Computed values

formula & case & method & remark & result \\
\hline
Y₂O₃ (bixbyite), (111) surface, no adsorbates & ligand transfer O* + SiF4 → O-SiF3* + F*, which hands F to a top Y atom (originally bonded to 5 O), 1.94 nm² cell & rev-vdW-DF2//r²SCAN+rVV10 & not checked against measurements & energy of adsorption before the reaction step (negative if bound) -2.11 eV \\
a-InGaZnO₄ at a surface coverage of 6.9 OH/nm² & reaction O-H* + Zr(NMe2)4 → O-Zr(NMe2)3* + HNMe2 (first ligand exchange), 1.16 nm² cell & HSE06-D3(BJ)//r²SCAN+rVV10 & not checked against measurements; crowded by its periodic images; one patch of a glass that a learned potential made & energy change on reactant adsorption (adsorbed minus separated) -2.71 eV \\
pristine (110) facet of InP & reaction Si2H6(g) → SiH3* + SiH3* (dissociative adsorption; SiH3 goes to the In atom and SiH3 to the P atom) at two bonded surface atoms (bare In and bare P), 1.47 nm² cell & r²SCAN+rVV10 & not checked against measurements & energy change on reactant adsorption (adsorbed minus separated) -0.63 eV; final-state energy referenced to the separated reactants -1.21 eV \\
hydroxylated bixbyite In2O3(111), with 3.4 bridging OH per nm² & reaction O-H* + ZrCp(NMe2)3 → O-Zr(C5H5)(NMe2)2* + HNMe2 (first ligand exchange), 1.78 nm² cell & RPBE//r²SCAN+rVV10 & not checked against measurements & energy of adsorption before reaction, with negative values for bound states 1.33 eV; energy change on going from the separated reactants to the separated products 0.82 eV; reaction energy ΔE, separated reactants → separated products, at the most favorable site found 0.22 eV; E_rxn with the gaseous product still adsorbed, relative to the separated reactants 1.03 eV; desorption energy of the gaseous product -0.21 eV \\